DFT results

crystal & symmetry & system & theory & remark & result \\
\hline
splitting of a free CHFCl molecule into neutral CFCl and H fragments & - & - & r2SCAN-D4//ωB97X-D3(BJ) & not checked against measurements & energy required to break the bond at T = 0 K 3.40 eV \\
a-InGaZnO$_4$ & - & Ga atom (bonded to 4 O; 3.75 Å from the defect) at an O vacancy (charge +2; the missing O was bonded to 1 In and 3 Zn; nearest metals Zn at 2.2 Å, In at 2.2 Å, Zn at 2.4 Å, Zn at 2.5 Å and Zn at 3.3 Å) & DFT (r2SCAN) & not checked against measurements; a learned potential made the glass; without the cell's charged background, about 0.2 eV higher per unit of positive charge; with the core hole its sign may differ & Ga 1s binding energy shift in the initial-state approximation, relative to the Ga mean in the pristine film -0.29 eV; initial-state Ga 1s core-level shift (CLS) from the same atom's binding energy in the pristine structure -0.25 eV \\
reaction Ni(tmeda)Cl2* → NiCl2* + tmeda* on Ni/Si-terminated NiSi(111) & - & tmeda: tetramethylethylenediamine & optB88-vdW//rev-vdW-DF2 & the same calculation in rev-vdW-DF2 missed its lab check; the path may rise further; it probably has a faster way to split; only an estimate, as no saddle converged & forward barrier E$_a$,fwd, referenced to the adsorbed reactant 0.34 eV; saddle-point energy with respect to the gaseous reactant -2.01 eV \\
amorphous In-Ga oxide (In:Ga = 1:1) & - & hydroxyl's O at interstitial H (charge -1; with two electrons trapped on metals) & r2SCAN ΔSCF & a learned potential made the glass; some sites may ionize in a larger cell; some sites aren't minima in HSE06; most sites include a lasting rearrangement of the glass; most sites are probably less stable than at charge +1 & 1σ spread of the O 1s core-level binding-energy shift over 16 sites 0.54 eV \\
alpha-AlF$_3$ & R$\bar{3}$c, No. 167 & Ni in an interstitial position ($\mathrm{Ni_{i}}$) & G0W0 from r2SCAN + r2SCAN relaxation energies & a lower state may be missing; less sure for a partly filled d or f shell; the host's gap may be too narrow; not converged with the cell's size; not checked against measurements & (+1/0) charge transition level above the VBM 11.10 eV; (0/-1) charge transition level above the VBM 11.47 eV; (-1/-2) charge transition level above the VBM 12.11 eV \\
amorphous In-Ga-Zn oxide (In:Ga:Zn = 5:1:3) & - & O atom (neighbours Ga at 1.85 Å (which has 4 O), In at 2.06 Å (4 O), In at 2.14 Å (5 O); 2.52 Å from the defect) at an O vacancy (charge 0; the missing O was bonded to 4 In; nearest metals In at 1.8 Å, In at 2.2 Å, In at 2.3 Å, In at 2.5 Å and In at 3.7 Å), 1 eV broadening, energy scale calibrated to ZnO's measured peak & LAK with a full core hole on r2SCAN geometries & not checked against measurements; a learned potential made the glass & absolute height of the 1st of 3 peaks in the oxygen K-edge absorption spectrum 0.85 Mb; X-ray absorption cross-section σ at the 2nd of 3 O K-edge peaks 0.60 Mb; O K-edge XANES peak cross-section (peak 3 of 3) 0.43 Mb \\
gas-phase dissociative ionization e⁻ + CH2NHMe → CH2=NH + CH3⁺ + 2 e⁻ & - & parent molecule: methylaminomethyl radical & ωB97M-V//ωB97X-D3(BJ) & not checked against measurements & thermochemical threshold E$_{th}$(0 K) 10.62 eV \\
stack of Al2O3 on As-terminated In0.5Ga0.5As(001) & - & interface 2, the lower As-terminated (001) face of In0.5Ga0.5As against Al2O3 & HISS & one small model of the interface; the alloy is an ordered stand-in; the same calculation in HSE06 missed its lab check & VBO (VBM of In$_{0.5}$Ga$_{0.5}$As minus VBM of amorphous Al$_2$O$_3$) 4.18 eV; conduction band offset, E$_C$(a-Al$_2$O$_3$) − E$_C$(In$_{0.5}$Ga$_{0.5}$As) 1.49 eV \\
Co native oxide surface model: wurtzite CoO(0001), 5.7 OH/nm², all bridging & - & reaction SiMe3(NMe2) → SiMe3* + NMe2* (SiMe3(NMe2) = (dimethylamino)trimethylsilane), 1.40 nm² periodic slab model & r2SCAN+rVV10 & - & d_Si-O (new bond, product state) 1.67 Å; d_N-Co (new bond, product state) 1.99 Å \\
RuAl(110) (clean surface) & - & surface Ru atom (bonded to 6 Al and 4 Ru, and to S of the adsorbate; 0.1 Å above the adsorbate-free surface's top heavy atom; one of 2 alike) beside intact adsorbed SO2, at a coverage of 1.00/nm² & r2SCAN ΔSCF on r2SCAN+rVV10 geometries & its lab check passed, but had no case like this; its calibration, in a metal, may not carry over & Ru 3d5/2 core-level binding energy (CLBE, Fermi-level reference, aligned to one measured peak) 278.86 eV \\
gas-phase dissociative ionization e⁻ + BCl2(NEtMe) → BCl(NEtMe)⁺ + Cl + 2 e⁻ & - & - & PBE0-D3(BJ)//ωB97X-D3(BJ) & not checked against measurements & thermochemical threshold E$_{th}$(0 K) 11.40 eV \\
H-covered Si(100)-p(2×1) with all dimers doubly occupied (one H per dimer Si) & - & Cl atom (bonded to Zr; one of 4 alike) of intact adsorbed ZrCl4, at a coverage of 0.85/nm² & HSE06 ΔSCF on r2SCAN+rVV10 geometries & not checked against measurements & Cl 2p3/2 XPS chemical shift referenced to the Cl atom bonded to Zr in the free ZrCl$_4$ molecule -1.76 eV \\